{"compound": "NpSO5", "system": "two-dimensional (2D) nanosheet, biaxial strain ε∥ = +3.6%", "method": "HISS", "largest single-site spin moment (m_max) [μB]": 0.793}
{"compound": "Mg2Co2Si", "space_group": "P4/mbm", "system": "using the Mg2Co2Ge cell parameters", "method": "DFT-PBEsol", "incompressibility [GPa]": 99}
{"compound": "ZrTiTa2N4", "space_group": "Pmm2", "system": "+2% biaxial strain in the (001) plane", "method": "DFT-r2SCAN", "lattice parameter along the a axis [angstrom]": 3.066, "cell length b [angstrom]": 5.571, "length of lattice vector c [angstrom]": 5.174, "theoretical density [g/cm^3]": 10.47, "avg. NN distance rNN [angstrom]": 2.199, "minimum first-shell coordination distance d_min of Ti [angstrom]": 2.232}
{"compound": "Hf3Co6B3Si2Ge", "space_group": "Fmm2", "system": "-2.25% biaxial strain in the (001) plane, other dimensions held", "method": "DFT-r2SCAN", "avg. NN distance rNN [angstrom]": 2.175, "minimum first-shell coordination distance d_min of Hf [angstrom]": 2.637, "distance from hafnium to the furthest atom in its first coordination sphere [angstrom]": 3.047}
{"compound": "Zr8Ir5RhPd2", "space_group": "Cm", "method": "DFT-r2SCAN", "formation energy from the elements [eV atom⁻¹]": -0.91}
{"compound": "BaSrScHfO6", "space_group": "F-43m", "method": "DFT-PBEsol", "remark": "without LO-TO splitting", "highest-frequency Γ mode without LO–TO splitting [cm-1]": 777}
{"compound": "C15 PuPt2", "method": "DFT-PBEsol", "incompressibility [GPa]": 187}
{"compound": "XeF2", "space_group": "I4/mmm", "system": "at 8 GPa", "method": "MACE-MPA-0+D3(BJ) (machine-learned potential)", "remark": "without LO-TO splitting", "highest-frequency Γ mode without LO–TO splitting [cm-1]": 486}
{"compound": "CdB2O4 (cadmium metaborate)", "space_group": "I4/m", "method": "r2SCAN0", "calculated energy band gap [eV]": 5.33}
{"compound": "Mg2ZrTiO6", "space_group": "R3", "method": "DFT (LDA)", "calculated minimum direct band gap [eV]": 3.618}
{"compound": "La2Hf2O5Se2", "space_group": "I4/mmm", "system": "(001) biaxial strain, ε∥ = +1.5%, ε⊥ = 0", "method": "DFT-r2SCAN", "avg. NN distance rNN [angstrom]": 2.327, "minimum first-shell coordination distance d_min of Hf [angstrom]": 1.931, "distance from hafnium to the furthest atom in its first coordination sphere [angstrom]": 2.110}
{"compound": "Ti2Ir2Co2ZnAl", "space_group": "P-4m2", "method": "DFT-HSE06", "remark": "doubtful", "D(E) averaged from about 0.2 eV below to about 0.2 eV above EF [states/eV per atom]": 0.197, "spin polarisation of the electronic states near the Fermi level [%]": 91.96, "largest single-site spin moment (m_max) [μB]": 1.485}
{"compound": "Cr5W2", "space_group": "I4/mmm", "method": "WC", "remark": "doubtful: it includes the strain energy of another functional's geometry", "formation energy from the elements [eV atom⁻¹]": 0.11}
{"compound": "C3H5AuClN", "space_group": "P2_1/m", "method": "r2SCAN+D3(BJ)", "cell volume per atom [Å^3/atom]": 12.0}
{"compound": "Li2PtH6 (lithium hexahydridoplatinate(IV))", "space_group": "Fm-3m", "system": "+2% strain applied along the [110] axis", "method": "DFT-HSE06", "calculated minimum direct band gap [eV]": 5.545, "E_strained − E_unstrained [meV atom⁻¹]": 0.473, "axial stress under uniaxial loading (tensile positive) [GPa]": 1.161}
{"compound": "HgIn2PbI3Cl", "space_group": "P1", "system": "Cm configuration, 42% heteroatomic pairs", "method": "MACE-MPA-0 (machine-learned potential)", "cell volume per atom [Å^3/atom]": 38.7}
{"compound": "Zr3C", "space_group": "P6_322", "method": "SevenNet-0 (machine-learned potential)", "remark": "without LO-TO splitting", "highest-frequency Γ mode without LO–TO splitting [cm-1]": 549}
{"compound": "Sr5Bi2OTe", "space_group": "P4/mmm", "method": "DFT-PBEsol", "incompressibility [GPa]": 39}
{"compound": "Cr3MnO8", "space_group": "Cm", "method": "DFT-r2SCAN", "cell volume per atom [Å^3/atom]": 10.8}
{"compound": "Cd2PtO4", "space_group": "Cmmm", "method": "WC", "remark": "doubtful", "hole effective mass mh* harmonically averaged over directions [mₑ]": 0.963}
{"compound": "CaZrNb2O8", "space_group": "I-4m2", "system": "+1.5% shear strain between [110] and [001]", "method": "DFT-PBEsol", "strong-absorption edge at α = 10 × 10⁴ cm⁻¹ [eV]": 4.241, "optical reflectance for 589 nm light [%]": 15.62, "refractive index at a wavelength of 589 nm": 2.307, "extinction coefficient κ (λ = 589 nm)": 0.000, "refractive index at a wavelength of 193 nm": 2.426, "extinction coefficient κ (λ = 193 nm)": 1.378}
{"compound": "Ba4Zn6TlCdSn8", "space_group": "I-42m", "method": "SOGGA", "D(E) averaged from about 0.4 eV below to about 0.4 eV above EF [states/eV per atom]": 0.292}
{"compound": "HfTaTi2O8", "space_group": "C2/m", "method": "PET-OMat-S (machine-learned potential)", "incompressibility [GPa]": 205}
{"compound": "Ni2Mo2AgCu3", "space_group": "P4mm", "system": "using the Ti2Mo2AgCu3 cell parameters", "method": "DFT (LDA)", "D(E) averaged from about 0.2 eV below to about 0.2 eV above EF [states/eV per atom]": 1.081}